Relaxed structures from a DFT study of the gas-phase abstraction CoCl2 + SiCl3 → CoCl + SiCl4

They can include metastable forms and fragments. Learned potentials proposed many of the starting structures.

The products' complex (5 Cl, 1 Co and 1 Si atoms, triplet), relaxed in ωB97X-D3(BJ):
7
pbc="F F F"
Co 0.599 0.395 -1.393
Cl -0.411 1.878 0.192
Cl 2.616 0.134 -2.05
Cl -1.192 -1.144 -1.001
Si -0.565 -0.126 0.688
Cl 1.057 -0.896 1.574
Cl -2.105 -0.241 1.99

The reactants' complex (5 Cl, 1 Co and 1 Si atoms, triplet), relaxed in ωB97X-D3(BJ):
7
pbc="F F F"
Co -0.66 -1.442 0.05
Cl -2.376 -0.582 -0.773
Cl 0.892 -2.387 1.084
Cl -0.301 1.482 1.62
Si 0.316 0.657 -0.113
Cl -0.196 1.782 -1.705
Cl 2.326 0.489 -0.164
